DFT results

r2SCAN gives the neutral Va$_{Ga}$ defect (site 2 of 3) in BGa$_{3}$N$_{2}$P$_{2}$ (P3m1) (32-atom cell, chemical potentials of the pure elements) a formation energy of 0.96 eV.
PBEsol predicts that the neutral He$_{i}$ defect in CNb$_{2}$S MAX phase (32-atom cell, chemical potentials of the pure elements) has a formation energy of 3.17 eV.
mBEEF predicts that the neutral Va$_{S}$ defect (site 4 of 6) in CdMgS$_{6}$Zn$_{4}$ (P3m1) (36-atom cell, chemical potentials of the pure elements) (remark: doubtful: it includes the strain energy of another functional's geometry) has a formation energy of 4.18 eV.
HSE06 gives the neutral Ge$_{Zn}$ defect in lithium zinc germanate (Pmn2$_{1}$) (32-atom cell, chemical potentials of the pure elements) (remark: doubtful: it includes the strain energy of another functional's geometry) a formation energy of 2.69 eV.